DFT results

| formula | functional | me* (lightest direction) [m₀] | me* (heaviest direction) [m₀] | DOS effective mass md* of the conduction band [m₀] | effective density of states for electrons at T = 300 K [per cm³] | valence-band hole effective mass [m₀] | mh* in the lightest direction [m₀] |
|---|---|---|---|---|---|---|---|
| orthorhombic perovskite IrCaO3 | DFT-HSE06 | 0.29 | 1.1 | 1.0 | 2.6e+19 | 1.5 | 1.1 |